Q: What does DFT (PBEsol) give for ordered Cd$_{0.5}$Zn$_{0.5}$O (space group P3m1) (+1.2% isotropic strain within the (0001) plane)?
A: The lowest Γ-point phonon frequency excluding acoustic modes (imaginary reported as negative) is 65.09 cm-1.